With HSE06 on r2SCAN geometries, we obtain for a Ga atom (bonded to 4 O; 3.32 Å from the defect) at interstitial H (charge +1; as a hydroxyl; nearest metals Zn at 2.3 Å, In at 2.7 Å, In at 2.7 Å, In at 2.8 Å and Zn at 3.0 Å) in amorphous InGaZnO₄ quenched at 3 K/ps (remark: such values missed their lab check; a learned potential made the glass) a NQCC C_Q for Ga-71 of 22.2 MHz.